{"formula": "Sn4Ge11Si", "sg": "P3m1, trigonal", "case": "v_Sn⁰ center (site 4 of 4), 48 atoms per supercell", "xc": "DFT-r2SCAN", "remark": "doubtful: a label or description may not fit the structure that was computed", "average DOS within approximately ±0.4 eV of the Fermi level [states/eV per atom]": 0.142}